Computed values

r2SCAN+rVV10 gives a Pt dopant on a Sn site (Pt(Sn)) in chalcopyrite zinc tin arsenide (substitution level 1/8) (remark: doubtful) an energy of substitution of 1.20 eV.
r2SCAN+SOC gives a S dopant on a Br site (S(Br)) (site 1 of 2) in Sc4BBr3Cl2 in No. 2 (substitution level 1/9) (remark: doubtful: it includes the strain energy of another functional's geometry) an energy of substitution of -0.14 eV.
PBEsol gives a Si dopant on an Al site (Si(Al)) in PtZn2Al in No. 194 (substitution level 1/8) an energy of substitution of 0.36 eV.
r2SCAN+D3(BJ)-ATM predicts that Te substituting for Hf in vacancy-ordered double perovskite Rb2HfCl6 in Fm-3m (1 in 4) has an energy of substitution of 7.29 eV.
HSE06 predicts that a Cd dopant on a Zn site (Cd(Zn)) (site 1 of 3) in YbZn11 in No. 141 (substitution level 1/22) (remark: doubtful: it includes the strain energy of another functional's geometry) has an energy of substitution of 0.00 eV.
HSE06 predicts that a C dopant on a S site (C(S)) (site 2 of 2) in Y6As2PS3 in No. 2 (substitution level 1/9) has an energy of substitution of 3.37 eV.
PBEsol gives an Al dopant on a Ge site (Al(Ge)) (site 3 of 7) in Ge7C in No. 6 (substitution level 1/28) an energy of substitution of -0.14 eV.
r2SCAN gives a Sn dopant on an In site (Sn(In)) in Sr2Pt4Zn3In in No. 115 (substitution level 1/4) an energy of substitution of -0.02 eV.
r2SCAN gives an Al dopant on a Pt site (Al(Pt)) (site 1 of 2) in YRh2Pt in No. 12 (substitution level 1/9) an energy of substitution of -0.11 eV.
SevenNet-0 (machine-learned potential) gives H substituting for O in Ca3SiO in Imma (1 in 6) an energy of substitution of 5.42 eV.
HSE06 gives a Cu dopant on an Ir site (Cu(Ir)) in Mg4IrZn in No. 140 (substitution level 1/8) an energy of substitution of 1.39 eV.
r2SCAN+rVV10 predicts that a Bi dopant on a Sb site (Bi(Sb)) (site 3 of 3) in Mo2Sb3 in No. 12 (substitution level 1/18) (remark: doubtful: it includes the strain energy of another functional's geometry) has an energy of substitution of 0.69 eV.
MS1 gives a Re dopant on a W site (Re(W)) (site 1 of 2) in monoclinic tungsten trioxide in No. 14 (substitution level 1/8) (remark: doubtful: it includes the strain energy of another functional's geometry) an energy of substitution of 2.78 eV.
LAK gives an In dopant on an Al site (In(Al)) (next to 2 Ni and 6 Ru) in Ru6NiAl7 in No. 148 (substitution level 1/14) (remark: doubtful: it includes the strain energy of another functional's geometry) an energy of substitution of 2.12 eV.
HSE06 gives an Al dopant on a Ge site (Al(Ge)) in GeSi11 in No. 146 (substitution level 1/4) (remark: doubtful) an energy of substitution of 1.02 eV.
r2SCAN predicts that a Rh dopant on a Co site (Rh(Co)) in ScHfRuCo in No. 216 (substitution level 1/8) (remark: doubtful: the cells may be in different spin or electronic states, so their differences needn't come from the stated change) has an energy of substitution of -2.40 eV.
LDA gives a Nb dopant on a Hf site (Nb(Hf)) in Hf4CuSi in No. 124 (substitution level 1/16) (remark: doubtful: it includes the strain energy of another functional's geometry) an energy of substitution of 0.11 eV.
HSE06 gives a Zn dopant on an Ag site (Zn(Ag)) in Ag3NbS4 in No. 215 (substitution level 1/12) an energy of substitution of 0.07 eV.
r2SCAN+D3(BJ) predicts that a P dopant on a Se site (P(Se)) (site 3 of 4) in AsSe2 in No. 12 (substitution level 1/24) has an energy of substitution of 0.66 eV.
PET-MAD-S 1.6 (machine-learned potential) gives a Sb dopant on an As site (Sb(As)) (site 3 of 7) in In4GaAl2As7 in No. 8 (substitution level 1/21) an energy of substitution of 0.56 eV.
HSE06 predicts that a Fe dopant on a Cu site (Fe(Cu)) in CuIn5 in No. 140 (substitution level 1/4) (remark: doubtful: it includes the strain energy of another functional's geometry) has an energy of substitution of 0.52 eV.
r2SCAN-L predicts that a Zr dopant on a Mo site (Zr(Mo)) in molybdenum monoboride in No. 15 (substitution level 1/14) (remark: doubtful: it includes the strain energy of another functional's geometry) has an energy of substitution of -0.60 eV.
r2SCAN+D4 predicts that a F dopant on an O site (F(O)) (2-fold site) in CuSO3 in No. 12 (substitution level 1/18) (remark: doubtful: it includes the strain energy of another functional's geometry) has an energy of substitution of -0.12 eV.
vdW-DF3-opt2 predicts that a Zr dopant on a Hf site (Zr(Hf)) in Hf2V2C3 in No. 12 (substitution level 1/10) (remark: doubtful: it includes the strain energy of another functional's geometry) has an energy of substitution of 0.12 eV.